Calculated properties

When the F-43m InP host with yttrium incorporated at 3.12% of the indium lattice positions (6.1×10²⁰ cm⁻³) (periodic impurity array (q = 0), undoped r2SCAN+rVV10 latt. params., w/o SOC) is calculated with HSE06 on r2SCAN geometries (remark: not checked against measurements), the center of the conduction-band Y d level relative to the valence band edge is 3.03 eV, the offset from the valence band maximum to the low-energy edge of the yttrium d resonance in the conduction band is 3.03 eV, the high-energy edge of the yttrium d level in the conduction band, measured from the top of the valence band is 3.03 eV, the filling factor of the Y d level inside the conduction band (CB) is 0.0 % and the dopant (Y) contribution to the Y d level within the conduction band (CB) is 31 %.